| Crystal | Symmetry | System | Functional | Result |
|---|---|---|---|---|
| trigonal Ti<sub>2</sub>Mo<sub>2</sub>SeTe<sub>7</sub> | P3m1 | -2.4% isotropic strain within the (0001) plane | rSCAN | D(E) averaged from about 0.4 eV below to about 0.4 eV above E<sub>F</sub> 0.446 states/eV per atom |
| hexagonal Nb<sub>3</sub>Te<sub>4</sub> | P6<sub>3</sub>/m | - | DFT (PBEsol) | D(E) averaged from about 0.4 eV below to about 0.4 eV above E<sub>F</sub> 0.422 states/eV per atom |
| alpha-Ta5Si3 | I4/mcm | +1.6% biaxial strain in the (001) plane, other dimensions held | r2SCAN meta-GGA | D(E) averaged from about 0.4 eV below to about 0.4 eV above E<sub>F</sub> 0.360 states/eV per atom; E<sub>strained</sub> − E<sub>unstrained</sub> 13.29 meV/atom; mean in-plane stress σ<sub>∥</sub> (positive = tensile) 8.147 GPa |
| TaWMo2N4 | P3m1 | -0.5% uniaxial strain along [0001] | DFT (PBEsol) | D(E) averaged from about 0.4 eV below to about 0.4 eV above E<sub>F</sub> 0.405 states/eV per atom; E<sub>strained</sub> − E<sub>unstrained</sub> 0.615 meV/atom; σ (uniaxial, tension positive) -3.675 GPa |